{"compound": "tetragonal Sc-Hf-Ga compound ScHfGa2", "space_group": "P4/mmm", "method": "DFT (r2SCAN)", "quadrupole coupling size (Hf) [MHz]": 899, "highest NQR line (Hf) [MHz]": 193, "field gradient Vzz (Ga) [×10²¹ V/m²]": -8.92, "field gradient's asymmetry (Ga)": 0.00, "quadrupole coupling size (Ga) [MHz]": 36.9, "highest NQR line (Ga) [MHz]": 18.4}
{"compound": "hexagonal LiMg4Os2H13 (lithium magnesium osmium hydride)", "space_group": "P6_3/mmc", "method": "r²SCAN shifted to the HSE06 gap", "refractive index at 589 nm (across c)": 2.13, "refractive index at 589 nm (along c)": 2.08}
{"compound": "LaCuZnAl2", "space_group": "Imm2", "method": "DFT (r2SCAN)", "permittivity at 633 nm (ε1)": -1.2, "permittivity at 633 nm (ε2)": 22}
{"compound": "cubic Ni-Au compound NiAu7", "space_group": "Fm-3m", "method": "DFT (r2SCAN)", "elastic constant (C11) [GPa]": 179, "elastic constant (C12) [GPa]": 149, "elastic constant (C44) [GPa]": 33.6}
{"compound": "monoclinic Ra3Mg2As4 (radium magnesium arsenide)", "space_group": "C2/m", "method": "r²SCAN+rVV10", "electrons per atom (filled shells, As 4s)": 1.8, "band centre from the Fermi level (filled shells, As 4s) [eV]": -10.06, "electrons per atom (filled shells, As 4p)": 4.7, "band centre from the Fermi level (filled shells, As 4p) [eV]": -2.02}
{"compound": "hexagonal Sc2MoB6 (scandium molybdenum boride)", "space_group": "P6/mmm", "method": "DFT (r2SCAN)", "computed band gap [eV]": 0.00}
{"compound": "tetragonal Ca4Au3As (calcium gold arsenide)", "space_group": "I4/mmm", "method": "DFT (r2SCAN)", "volume [Å³/atom]": 23.5}
{"compound": "orthorhombic CsCuCdS2 (cesium copper cadmium sulfide)", "space_group": "Cmme", "method": "r²SCAN+rVV10", "electron density of states mass [m_e]": 0.47, "effective density of conduction states at 300 K [per cm³]": 8.2e+18, "distance to the next conduction band [eV]": 0.18, "hole mass [m_e]": 1.8, "hole density of states mass [m_e]": 1.7, "effective density of valence states at 300 K [per cm³]": 5.6e+19}
{"compound": "sarrabusite (Pb5CuSe4O12Cl4)", "method": "r²SCAN+U", "energy of formation [eV/atom]": -1.21}
{"compound": "orthorhombic Cr-Mn-Ru compound CrMnRu", "space_group": "Imma", "method": "DFT (r2SCAN)", "states at the Fermi level per eV per atom of its element (Cr 3d)": 0.75, "states at the Fermi level per eV per atom of its element (Mn 3d)": 0.87, "states at the Fermi level per eV per atom of its element (Ru 4d)": 0.98}
{"compound": "Ag2HgMnCl6", "space_group": "R3", "method": "hybrid DFT (HSE06)", "computed least direct gap [eV]": 2.54, "computed band gap with spin-orbit coupling [eV]": 2.46}
{"compound": "RbCoRuCl6", "space_group": "C2", "method": "r²SCAN+U+rVV10", "mean Bader charge (Rb) [e]": 0.89, "mean Bader charge (Co) [e]": 1.27, "mean Bader charge (Ru) [e]": 1.23, "mean Bader charge (Cl) [e]": -0.56}
{"compound": "Sr2InUO6", "space_group": "P21/c", "method": "hybrid DFT (HSE06)", "sizes of the largest moments within atomic spheres (U) [μB]": 0.88}
{"compound": "RbCuRhCl6", "space_group": "C2", "method": "r²SCAN+U+rVV10", "nearest neighbours (Cu–Cl) [Å]": 2.33, "nearest neighbours (Rh–Cl) [Å]": 2.33, "nearest neighbours (Rb–Cl) [Å]": 3.22}
{"compound": "monoclinic CsTlTe (cesium thallium telluride)", "space_group": "C2/m", "method": "hybrid DFT (HSE06)", "computed band gap [eV]": 1.72}
{"compound": "tetragonal Cs4PaSe4 (cesium protactinium selenide)", "space_group": "I-42m", "method": "r²SCAN+rVV10", "sizes of spin moments (with spin-orbit coupling, Pa) [μB]": 0.73, "net spin moment (with spin-orbit coupling) [μB per formula unit]": 0.95}